Calculated properties

With r²SCAN on HSE06 geometries, we obtain for Ge-site Os in rutile germanium dioxide [P42/mnm] (charge +1, spin 3/2, about D2h symmetry, nucleus: Ge with 6 O at 1.87 to 1.95 Å, 3.48 Å from the atom with the most spin, mean of 4 alike) (remark: the ground state is unsure; the isotropic part lacks core polarization) an isotropic ⁷³Ge hyperfine constant of -1.39 MHz and a b(⁷³Ge) (hyperfine tensor with A∥ = a + 2b) of -0.14 MHz.

Calculations on F on O's site next to Li on Ga's site in beta-Ga2O3 [C2/m] (charge +1, spin 1, on the Ga site with 4 O at a mean 1.84 Å and the O site with 3 Ga at a mean 1.91 Å, about Cs symmetry) with HSE06 yield an integrated spin density summed over all F sites of 0.00 electrons, an integrated spin density summed over all Ga sites of -0.04 electrons, an integrated spin density summed over all Li sites of -0.01 electrons and an integrated spin density summed over all O sites of 2.04 electrons.

With r²SCAN, we obtain for the S interstitial in AlSc [Pm-3m] (S incorporated from H2S with loss of H2, at its preferred site coordinated to 2 Al and 4 Sc) (remark: not checked against measurements) a solution energy without ZPE correction of -0.24 eV and a ZPE-corrected solution energy of -0.31 eV.

With RPBE ΔSCF on r²SCAN+rVV10 geometries, we obtain for a C atom (bonded to 2 H, N and C) of intact adsorbed HNEtMe on bare Cu(111) (coverage 1.14 per nm²) (remark: its lab check passed, but had no case like this; the hole is probably overscreened in this small cell) a C 1s binding energy (referenced to the Fermi level, calibrated to one measured line) of 285.96 eV.

With rev-vdW-DF2, we obtain for the band of the Al-O stretch of OH bonded to two Al (one mode per cell) at the reacting site after the step O-H* + SiMe3Cl → O-SiMe3* + HCl on hydroxylated α-Al2O3(0001) surface with 15.3 bridging OH groups per nm² (in-plane cell area of 1.4 nm²) (remark: such values missed their lab check in r2SCAN+rVV10; the product may have lower forms; less sure, as it couples to atoms that were held) a harmonic vibrational frequency of 649 cm^-1.

With HSE06, we obtain for a La monovacancy in rhombohedral lanthanum aluminate (net spin moment: 4 μB for charge +1, 3 μB for charge 0) (remark: the spin is unsure) a total mass-weighted distortion ΔQ (+1/0) of 3.06 amu^½ Å and a maximum atomic displacement between charge states +1 and 0 of 0.22 Å.

Calculations on Si-site Ge adjacent to a Si-on-N antisite defect in beta-silicon nitride (charge +2, spin 1/2, on the N site with 3 Si at a mean 1.74 Å, about Cs symmetry, nucleus: N with 3 Si at 1.73 to 1.74 Å, 3.32 Å from the atom with the most spin, mean of 2 alike) with r²SCAN on HSE06 geometries yield a ¹⁴N nuclear quadrupole coupling constant of -2.27 MHz and a local spin population from Voronoi analysis of 0.036 electrons.

With r²SCAN with a full core hole, we obtain for an O atom (of a hydroxyl; neighbours In at 2.06 Å (which has 6 O), In at 2.42 Å (5 O); H at 0.983 Å; 0.98 Å from the defect) at interstitial H (charge +1; as a hydroxyl; nearest metals Ga at 2.4 Å, In at 2.6 Å, Zn at 2.9 Å, In at 3.1 Å and In at 3.2 Å) in amorphous InGaZnO_x (In/Ga/Zn molar ratio 5/1/6) (broadening = 1 eV, energy calibrated to expt. ZnO peak) (remark: not checked against measurements; a learned potential made the glass) an O K-edge XANES peak height (absolute cross section, peak 1 of 3) of 0.64 Mb, a σ_abs at O K-edge peak 2 of 3 of 1.12 Mb and an O K-edge XANES peak cross-section (peak 3 of 3) of 0.32 Mb.

With rev-vdW-DF2, we obtain for the band of the Si-H stretch of SiH bonded to three Si (one mode per cell) at the reacting site after the step H2O(g) → OH* + H* (at the two atoms of one dimer (bare Si and bare Ge)) on otherwise H-covered Si(001)-2×1 (2.4 nm² cell) (remark: the product may have lower forms) a mean bond distance of the stretching bonds of 1.509 Å.

Calculations on 4H-SiC (space group P6₃mc) with 1.56% of the Si atoms replaced by O (7.6×10²⁰ cm⁻³) (neutral dopants in a periodic supercell, hexagonal site with 4 C neighbours, lattice fixed at the undoped host's r2SCAN values, site symmetry m, without spin-orbit coupling) with HSE06 on r²SCAN geometries (remark: not checked against measurements; another form is close in energy, and other methods may prefer it; one dopant per cell can't show mixed charge states) yield a number of free charge carriers in the host bands per impurity atom of 0.00.

With r²SCAN, we obtain for an O atom (bonded to 2 Ga and 1 Zn; 2.83 Å from the defect) at interstitial H (charge +1; as a hydroxyl; nearest metals Zn at 2.4 Å, Zn at 2.6 Å, Ga at 2.6 Å, In at 2.8 Å and Ga at 2.8 Å) in amorphous InGaZnO_x (In/Ga/Zn molar ratio 1/1/2) (remark: not checked against measurements; a learned potential made the glass; without the cell's charged background, about 0.2 eV higher per unit of positive charge; with the core hole its sign may differ) an initial-state contribution to the O 1s binding energy shift from the average over O atoms in the defect-free film of 0.48 eV and an initial-state O 1s core-level binding energy shift relative to the same atom in the defect-free structure of 0.15 eV.

With LDA, we obtain for a bilayer of BiTeBr (Te-Bi-Br from the bottom) on BiTeBr (Br-Bi-Te from the bottom) in AcB CbA stacking (sites lettered from the bottom, anions in capitals) (remark: not checked against measurements) a VBM relative to the vacuum level above of -6.152 eV and an E_CBM − E_vac (top side) of -4.996 eV.

Calculations on Pb-site Fe in orthorhombic lead zirconate (Wyckoff site 4g, coordinated by 4 O atoms, average bond length 2.50 Å) with r²SCAN (remark: this charge state isn't settled) yield a d_min(Fe–O), q = -4 of 1.97 Å and a Fe dopant offset from the lattice site at q = -4 of 1.61 Å.

Calculations on sulfur at the (0001)/(0001) ruthenium–titanium coincidence interface (1.01 nm² of interface per solute atom, supercell with 16:13 surface cells, rotation angle 13.9°, in-plane strains in Ti of 2.2% and 2.2%) with r²SCAN (remark: this method missed its lab check; an idealized interface, with no sites tried inside the Ti; the conductor would break within itself first) yield a Rice-Wang strengthening energy per solute atom (positive = strengthening, negative = embrittling), solute remaining on the Ru surface of -1.94 eV and a segregation-induced change in ideal work of fracture per unit area, solute ending up on the Ru fracture surface of -0.31 J/m².

With rev-vdW-DF2, we obtain for Si/Ti-terminated Ti5Si3(0001) with one Ti atom 1.1 Å below the surface replaced by Zr (remark: this method missed its lab check on pure metals) a formation energy of substitutional Zr on the Ti site (referenced to the elemental solids) of 0.28 eV and an E_segr from a like site at 3.8 Å depth to this site (negative if exothermic) of -0.41 eV.

Calculations on the gas-phase ligand exchange IrCl(CO)3 + SiH(CH3)3 → IrH(CO)3 + SiCl(CH3)3 with PW6B95-D3(BJ)//ωB97X-D3(BJ) (remark: not checked against measurements) yield an enthalpy of the singlet transition state for step 2 of 2 relative to the separated reactants at 298 K of 36.4 kJ mol⁻¹.

With PBE0-D3(BJ) on r²SCAN+rVV10 geometries, we obtain for one N2 molecule in amorphous Na2Si2O5 (at one cell's lowest site, centred 2.85 Å from the nearest atom of the undisturbed glass, closest contact N to Na 2.45 Å) (remark: not checked against measurements; a learned potential made the glass) an incorporation energy relative to the isolated gas species (negative if bound) of -0.10 eV.

With HSE06, we obtain for Al on Hf's site next to La on Zr's site in HfZrO4 [Pc] (polar orthorhombic phase, Hf and Zr in alternate (001) planes, charge -1, spin 1/2, about C1 symmetry, nucleus: Hf with 7 O at 2.02 to 2.35 Å, 3.65 Å from the atom with the most spin) (remark: this charge is never the stable one; the isotropic part lacks core polarization) a principal component of A(¹⁷⁷Hf) with the smallest absolute value of -3.27 MHz, an intermediate-magnitude principal value of the ¹⁷⁷Hf hyperfine tensor of -6.48 MHz and a ¹⁷⁷Hf principal hyperfine coupling constant (largest in magnitude) of -6.94 MHz.

Calculations on a Mo atom (bonded to O and 4 Cl, and to O of the surface) of intact adsorbed MoOCl4 on clean (101) face of TiO2 in the anatase structure (adsorption density 0.86 nm⁻²) with r²SCAN ΔSCF on r²SCAN+rVV10 geometries (remark: not checked against measurements; partly dissociated, with a bond stretched by over 18%; at best metastable, as a reacted form is lower; less sure, as electrons probably drifted into a level that the hole pulls down; less sure for a transition metal in a compound) yield a Mo 3d5/2 binding energy shift vs. gaseous MoOCl4 (reference Mo bonded to O and 4 Cl) of -1.75 eV and a final-state component of the Mo 3d5/2 core-level shift (CLS) vs. Mo bonded to O and 4 Cl in gas-phase MoOCl4 of -1.56 eV.

Calculations on CH4 adsorbed on H-terminated Ge(111), with one H on each top Ge atom (adsorbed as the whole molecule, 0.80 per square nanometre) with RPBE-D3//r²SCAN+rVV10 (remark: not checked against measurements) yield an adsorption energy E_ads (negative = exothermic) of -0.11 eV.

Calculations on the band of the bend of OH bonded to Si (mixed with the Si-O stretch of OH bonded to Si; the lower in wavenumber of 2 such; one mode per cell) at the reacting site after the step O-H* + SiMe3(NMe2) → O-SiMe2(NMe2)* + CH4 on OH-terminated amorphous SiO2 (4.1 OH nm⁻²) (in-plane cell area of 1.5 nm²) with r²SCAN+rVV10 (remark: such values missed their lab check in r2SCAN+rVV10; one small patch, and a learned potential made the glass; noisy force constants; the product may have lower forms) yield a harmonic vibrational frequency of 1066 cm^-1.

With r²SCAN on HSE06 geometries, we obtain for a C-on-Si antisite defect adjacent to C-site O in 4H-silicon carbide (4H polytype, charge +1, spin 1/2, on the hexagonal site of C and the quasi-cubic site of Si, about Cs symmetry, nucleus: Si with 4 C at 1.88 to 1.91 Å, 2.68 Å from the atom with the most spin) a local spin population from Voronoi analysis of 0.035 electrons.

Calculations on the band of the antisymmetric Si-Cl stretch of Cl bonded to Si (3 modes per cell) at the reacting site before the step O-H* + O-Si(SiCl3)Cl2* → (O)2Si(SiCl3)Cl* + HCl (earlier: Si2Cl6 binds at O-H and loses Cl as HCl; SiCl3 = trichlorosilyl) on OH-terminated amorphous InGaZnO4 (6.9 OH nm⁻²) (in-plane cell area of 1.2 nm²) with rev-vdW-DF2 (remark: such values missed their lab check in r2SCAN+rVV10; one small patch, and a learned potential made the glass) yield an intensity-weighted band center in the harmonic approximation of 549 cm^-1.

Calculations on the reaction O(g) → O(surface) on iridium (100) surface, bare before adsorption, with 10.2 × 10¹⁴ O atoms/cm² adsorbed (surface area of 1.18 nm² per cell) with rev-vdW-DF2//r²SCAN+rVV10 (remark: r2SCAN+rVV10 missed its lab check; a rebuilt layer, which a real surface needn't reach) yield an average ΔE of reaction over the coverage range from zero to the present coverage of -4.90 eV.